First-principles data

Formula, System, Theory, Remark, Result
single W atom on freestanding 1T-TiS₂ monolayer with one S vacancy in the top S layer, -, rev-vdW-DF2 on r2SCAN+rVV10 geometries, the same calculation in r2SCAN+rVV10 missed its lab check; a lower path may be missing, "transition-state energy for passing through the sheet, relative to an adatom on the pristine sheet 1.32 eV"
amorphous In-Ga mixed oxide with a molar In-to-Ga ratio of 1:2, "O atom (bonded to 1 In and 2 Ga; 2.83 Å from the defect) at an O vacancy holding two H (charge 0; as two H on metals; the missing O was bonded to 2 Ga; nearest metals Ga at 1.7 Å, Ga at 1.9 Å, Ga at 2.6 Å, In at 3.4 Å and In at 3.5 Å)", LAK on r2SCAN geometries, such values missed their lab check; a learned potential made the glass; includes a lasting rearrangement of the glass, electric quadrupole coupling constant C_Q of the O-17 nucleus 4.64 MHz
"Ga dangling bond (backed by three N) after Cl addition, near the interface of SiO₂ on the polar faces of Al₀.₂₅Ga₀.₇₅N", "Al₀.₂₅Ga₀.₇₅N side of interface 1 with SiO₂ (Al₀.₂₅Ga₀.₇₅N(0001), metal polarity), distance 0.6 Å", r²SCAN, "one site in one model; the site was built around H, so may be tight; a lower structure may be missing; the passivant doesn't stay bonded at the defect; the defect moves or rebonds away from this site; not checked against measurements", "binding energy E_b referenced to an isolated Cl atom, positive for a bound state, with the defect charge unchanged at 0 3.83 eV; binding energy with respect to free atomic chlorine (positive if favorable) for a Fermi level at the Al₀.₂₅Ga₀.₇₅N valence band edge 1.46 eV; energy cost of removing the bound Cl as a free atom with E_F at mid-gap of Al₀.₂₅Ga₀.₇₅N 2.91 eV; Cl binding energy E_b (free-atom reference, positive if bound, E_F at the Al₀.₂₅Ga₀.₇₅N CBM) 3.83 eV"
"Ta-doped HfS₂ (P3̅m1), 11.1% Ta_Hf, 1.7×10²¹ cm⁻³", "bulk layered host at its undoped r2SCAN+rVV10 lattice constants, regularly spaced neutral dopants, without spin-orbit effects", HSE06 on r2SCAN+rVV10 geometries, not checked against measurements; its carriers are neither clearly free nor bound, "centroid of the second-lowest minority-spin Ta d band in the conduction band, measured from the valence band maximum 3.99 eV; lower edge of the second-lowest minority-spin Ta d band in the conduction band relative to the VBM 3.91 eV; top of the second-lowest minority-spin Ta d level in the conduction band above the valence band edge 4.07 eV; occupation of the second-lowest resonant Ta d level in the conduction band, spin-minority channel 0.0 %; tantalum fraction of the second-lowest minority-spin Ta d-derived level in the conduction band 34 %"